Q: What does SCAN+rVV10 give for Rh₄NiCu (space group #156) (ε_[0001] = -1.6%, uniaxial)?
A: The net magnetic moment μ is 0.37 μ_B/atom.